DFT results

crystal  system  method  remark  result
amorphous indium zinc oxide with an atomic In:Zn ratio of 2:1  In atom (bonded to 6 O; 3.89 Å from the defect) at an O vacancy holding one H (charge -1; as H on metal; the missing O was bonded to 2 In and 2 Zn; nearest metals Zn at 1.8 Å, In at 1.8 Å, Zn at 2.3 Å, In at 2.3 Å and Zn at 3.3 Å)  HSE06 on r2SCAN geometries  such values missed their lab check, which had only other elements; a learned potential made the glass; the structure isn't a minimum in HSE06; it may ionize in a larger cell; metals trap two of the electrons, and in HSE06 such forms are almost never as stable as charge +1  indium-115 quadrupolar coupling C_Q -165 MHz
amorphous indium gallium oxide with an atomic In:Ga ratio of 2:1  In atom (with a share of the trapped electrons; neighbours O at 2.08, 2.25, 2.28, 2.28 and 2.29 Å; nearest metal In at 3.01 Å; 2.08 Å from the defect) at an O vacancy (charge 0; the missing O was bonded to 3 In and 1 Ga; nearest metals In at 2.0 Å, In at 2.1 Å, In at 2.1 Å, Ga at 2.3 Å and Ga at 4.0 Å)  DFT (r2SCAN)  such values missed their lab check, which had only other elements; a learned potential made the glass; it may ionize in a larger cell  indium-115 quadrupolar coupling C_Q -162 MHz; electric field gradient asymmetry parameter 0.88
amorphous In-Ga-Zn oxide (In:Ga:Zn = 3:2:1)  In atom (bonded to 6 O; 3.37 Å from the defect) at an O vacancy with one H 2.0 Å away (charge -1; as H on metal; the missing O was bonded to 3 In and 1 Ga; the metals nearest to the vacant site are Ga at 1.8 Å, In at 1.8 Å, In at 2.2 Å, In at 2.4 Å and Ga at 3.8 Å)  HSE06 on r2SCAN geometries  such values missed their lab check, which had only other elements; a learned potential made the glass; it may ionize in a larger cell; metals trap two of the electrons, and in HSE06 such forms are almost never as stable as charge +1; the sign means little, as η is near 1  indium-115 quadrupolar coupling C_Q -143 MHz
amorphous In-Zn oxide (In:Zn = 5:1)  In atom (bonded to 5 O; 3.92 Å from the defect) at interstitial H (charge -1; as H on metal; nearest metals In at 1.8 Å, In at 1.9 Å, In at 2.1 Å, Zn at 3.1 Å and In at 3.4 Å)  DFT (r2SCAN)  such values missed their lab check, which had only other elements; a learned potential made the glass; the structure isn't a minimum in HSE06; usually not the lowest form at this charge  indium-115 quadrupolar coupling C_Q -285 MHz; electric field gradient asymmetry parameter 0.21
amorphous In-Ga-Zn oxide (In:Ga:Zn = 10:1:1)  In atom (bonded to 6 O; 4.00 Å from the defect) at an O vacancy with one H 3.3 Å away (charge -1; as H on metal; the missing O was bonded to 2 Ga and 1 Zn; the metals nearest to the vacant site are Ga at 1.6 Å, In at 2.0 Å, Ga at 2.2 Å, Zn at 3.3 Å and In at 3.7 Å)  HSE06 on r2SCAN geometries  such values missed their lab check, which had only other elements; a learned potential made the glass; it may ionize in a larger cell; metals trap two of the electrons, and in HSE06 such forms are almost never as stable as charge +1; includes a lasting rearrangement of the glass  indium-115 quadrupolar coupling C_Q -113 MHz
amorphous In2O3  In atom (bonded to 6 O at 2.13 to 2.45 Å), defect-free, quenched sample 7  r2SCAN with semicore states  such values missed their lab check, which had only other elements; a learned potential made the glass  indium-115 quadrupolar coupling C_Q -179 MHz
In-Ga-Zn oxide (amorphous, 3:1:1 metal atomic ratio)  In atom (bonded to 5 O at 2.03 to 2.48 Å), defect-free, quenched sample 5  r2SCAN with semicore states  such values missed their lab check, which had only other elements; a learned potential made the glass  indium-115 quadrupolar coupling C_Q 287 MHz
In-Ga-Zn oxide (amorphous, 2:1:2 metal atomic ratio)  In atom (bonded to 6 O; 2.50 Å from the defect) at interstitial H (charge +1; as a hydroxyl; nearest metals In at 2.5 Å, In at 2.5 Å, In at 2.7 Å, Zn at 3.0 Å and In at 3.3 Å)  LAK on r2SCAN geometries  such values missed their lab check, which had only other elements; a learned potential made the glass  indium-115 quadrupolar coupling C_Q 253 MHz
In-Ga-Zn oxide (amorphous, 2:3:1 metal atomic ratio)  In atom (bonded to 6 O at 2.13 to 2.37 Å), defect-free, quenched sample 8  LAK on r2SCAN geometries  such values missed their lab check, which had only other elements; a learned potential made the glass  indium-115 quadrupolar coupling C_Q 165 MHz
amorphous indium zinc oxide with an atomic In:Zn ratio of 1:1  In atom (bonded to 5 O at 2.04 to 2.22 Å), defect-free, quenched sample 6  r2SCAN with semicore states  such values missed their lab check, which had only other elements; a learned potential made the glass  indium-115 quadrupolar coupling C_Q -281 MHz
amorphous indium zinc oxide with an atomic In:Zn ratio of 1:2  In atom (bonded to 5 O; 2.45 Å from the defect) at an O vacancy holding one H (charge -1; as H on metal; the missing O was bonded to 3 In and 1 Zn; nearest metals In at 2.2 Å, In at 2.2 Å, Zn at 2.3 Å, In at 2.3 Å and In at 3.1 Å)  HSE06 on r2SCAN geometries  such values missed their lab check, which had only other elements; a learned potential made the glass; it may ionize in a larger cell; metals trap two of the electrons, and in HSE06 such forms are almost never as stable as charge +1  indium-115 quadrupolar coupling C_Q 212 MHz
amorphous indium gallium oxide with an atomic In:Ga ratio of 1:1  In atom (bonded to 5 O; to 6 O without the defect; 1.96 Å from the defect) at an O vacancy (charge +2; the missing O was bonded to 3 In and 1 Ga; nearest metals In at 2.0 Å, In at 2.1 Å, Ga at 2.3 Å, In at 2.5 Å and Ga at 3.3 Å)  HSE06 on r2SCAN geometries  such values missed their lab check, which had only other elements; a learned potential made the glass  indium-115 quadrupolar coupling C_Q 322 MHz
amorphous indium gallium oxide with an atomic In:Ga ratio of 1:2  In atom (bonded to 6 O at 2.10 to 2.50 Å), defect-free, quenched sample 6  LAK on r2SCAN geometries  such values missed their lab check, which had only other elements; a learned potential made the glass  indium-115 quadrupolar coupling C_Q 173 MHz
a-InGaZnO4 obtained at a quenching rate of 3 K ps⁻¹  In atom (bonded to 5 O; 2.67 Å from the defect) at interstitial H (charge +1; as a hydroxyl; nearest metals Ga at 2.2 Å, Zn at 2.4 Å, Zn at 2.4 Å, Zn at 2.5 Å and In at 2.7 Å)  HSE06 on r2SCAN geometries  such values missed their lab check, which had only other elements; a learned potential made the glass  indium-115 quadrupolar coupling C_Q -225 MHz
In-Ga-Zn oxide (amorphous, 1:1:2 metal atomic ratio)  In atom (bonded to 5 O; 3.03 Å from the defect) at an O vacancy (charge 0; the missing O was bonded to 1 In and 2 Zn; nearest metals Zn at 1.6 Å, Zn at 1.6 Å, In at 2.1 Å, Zn at 2.8 Å and In at 3.0 Å)  HSE06 on r2SCAN geometries  such values missed their lab check, which had only other elements; a learned potential made the glass  indium-115 quadrupolar coupling C_Q 204 MHz
amorphous indium gallium oxide with an atomic In:Ga ratio of 1:5  In atom (bonded to 6 O; 3.70 Å from the defect) at an O vacancy with one H 3.2 Å away (charge -1; as H on metal; the missing O was bonded to 3 Ga; the metals nearest to the vacant site are Ga at 1.6 Å, In at 1.8 Å, Ga at 2.1 Å, Ga at 3.1 Å and Ga at 3.4 Å)  DFT (r2SCAN)  such values missed their lab check, which had only other elements; a learned potential made the glass; metals trap two of the electrons, and in HSE06 such forms are almost never as stable as charge +1; the sign means little, as η is near 1  indium-115 quadrupolar coupling C_Q 221 MHz; electric field gradient asymmetry parameter 0.93